Calculated properties

Q: What does rev-vdW-DF2 give for the decomposition of surface-bound CH3C(C)NCHC to surface-bound CH2C(C)NCHC and hydrogen adatom on Ni(111) (remark: this method missed its lab check)?
A: The activation barrier from the adsorbed reactant is 1.25 eV.